Simulation summary

compound  space group  theory  remark  E_f [eV/atom]
AgCuMgSe2  #13  DFT (LDA)  doubtful: it includes the strain energy of another functional's geometry  -0.36